According to r2SCAN+rVV10, tetragonal BeCdSe2 in I-42d, no. 122 has an atomic volume of 21.9 Å3/atom.

According to r2SCAN, the (010) surface plane of monoclinic LaMnNbO6Sr in Pc, no. 7 has a surface energy per unit area of 1.04 J/m².

According to r2SCAN, monoclinic CuSi2Ti2 in C2/m, no. 12 has a magnetic moment of 0.00 Bohr magnetons per atom.

According to r2SCAN, the (11-20) surface plane of hexagonal NiSb2Zr6 in P-62m, no. 189 (spin-paired calculation) has a surface energy per unit area of 1.63 J/m².